Task: estimate the LDA result for a (11$\bar{2}$0)-oriented surface of Al$_2$CO in P$\bar{6}$m2, hexagonal (thickness t = 8.6 Å).
Answer: ionization potential 5.35 eV

Q: What does HSE03 give for a sheet of BN in Fmm2, orthorhombic (number of layers: 4)?
A: The ionization potential is 6.36 eV.

Measurements on SrF2 (Fm-3m) find an ionisation energy of 10.96 eV (printed as work function, Fermi energy plus half the gap).
Q: What does PBEsol give for a (111)-oriented surface of cubic SrF$_2$ (thickness t = 13.3 Å)?
A: The ionization potential is 7.75 eV.

Q: What does MS2 give for a (100)-oriented surface of SnGeSi$_4$ in Imm2, orthorhombic (H-terminated 6.0 Å slab)?
A: The ionization potential is 4.87 eV.

Q: What does LDA give for the (010) surface of K2NaAlAs2 in Ibam (15.1 Å film)?
A: The ionization potential is 2.22 eV.

Task: estimate the WC result for a (010)-oriented surface of ZnWO$_4$ in P2/c, monoclinic (thickness t = 11.4 Å).
Answer: ionization potential 7.22 eV

Q: What does PBE+D3(BJ) give for a sheet of HfSSe in P$\bar{3}$m1, trigonal (number of layers: 4)?
A: The ionization potential is 5.69 eV.

Q: What does PBE+D4 give for a (11$\bar{2}$0)-oriented surface of CuGaAsBr in R3m, rhombohedral (thickness t = 6.1 Å)?
A: The ionization potential is 5.25 eV.

Task: estimate the HSE06 result for a sheet of ordered Mo$_{0.5}$W$_{0.5}$S$_2$ in C2/m, monoclinic (number of layers: 3).
Answer: ionization potential 5.65 eV

Q: What does PBE+D3 give for a sheet of Bi2Sb2Se3STe2 in Pm (2 layers) (remark: doubtful)?
A: The ionization potential is 5.27 eV.

As measured, CdTe (F-43m) has an ionisation energy of 5.8 eV.
Q: What does LDA give for a (10$\bar{1}$0)-oriented surface of wurtzite CdTe in P6$_3$mc, hexagonal (thickness t = 11.9 Å)?
A: The ionization potential is 5.44 eV.

Q: What does PBEsol give for the (010) surface of Zn2SSe in Pmc21 (13.4 Å film)?
A: The ionization potential is 5.64 eV.

Task: estimate the PBEsol result for a (001)-oriented surface of scheelite-type ZrGeO$_4$ (thickness t = 5.3 Å).
Answer: ionization potential 7.41 eV

Task: estimate the vdW-DF-C09 result for a two-dimensional crystal of Ga4TeSeS2 (remark: doubtful).
Answer: ionization potential 5.52 eV

Q: What does PBE+D3(BJ) give for the (11-20) surface of KCaCO3F in P-6m2 (5.1 Å film)?
A: The ionization potential is 5.46 eV.

Q: What does WC give for a (001)-oriented surface of rock salt PbSe in Fm$\bar{3}$m, cubic (thickness t = 9.2 Å)?
A: The ionization potential is 4.46 eV.

Task: estimate the revPBE+D3(BJ) result for a sheet of ordered Sn$_{0.5}$Ge$_{0.5}$Se$_2$ in P2/m, monoclinic (1L).
Answer: ionization potential 5.80 eV

Q: What does r2SCAN give for a (110)-oriented surface of CsKS in F$\bar{4}$3m, cubic (thickness t = 13.7 Å)?
A: The ionization potential is 3.32 eV.

Task: estimate the vdW-DF-cx result for a sheet of InTe in R3m, rhombohedral (number of layers: 2) (remark: doubtful).
Answer: ionization potential 5.02 eV

Task: estimate the PBEsol result for a (010)-oriented surface of AgCuS in Pnma, orthorhombic (thickness t = 7.9 Å).
Answer: ionization potential 5.51 eV

Q: What does PBE+D4 give for a sheet of In$_3$GaSe$_3$S in Cm, monoclinic (1L) (remark: doubtful)?
A: The ionization potential is 5.94 eV.

Q: What does vdW-DF-cx give for a sheet of In2ICl?
A: The ionization potential is 4.92 eV.

Task: estimate the PBE result for a sheet of HfSn3S8 in C2/m (2 layers).
Answer: ionization potential 6.87 eV

Task: estimate the rev-vdW-DF2 result for a sheet of ordered GeS$_{0.25}$Se$_{0.75}$ in Pmc2$_1$, orthorhombic (number of layers: 2) (remark: doubtful).
Answer: ionization potential 4.85 eV